First-principles data

Q: What does LAK on r2SCAN geometries give for a Zn atom (bonded to 4 O; 3.45 Å from the defect) at an O vacancy (charge +2; the missing O was bonded to 2 In and 2 Zn; nearest metals In at 2.4 Å, In at 2.4 Å, Zn at 2.6 Å, Zn at 3.4 Å and Zn at 3.5 Å) in amorphous In-Ga-Zn oxide (In:Ga:Zn = 2:1:3) (remark: such values missed their lab check; a learned potential made the glass)?
A: The C_Q (e²qQ/h) of ⁶⁷Zn is 28.5 MHz.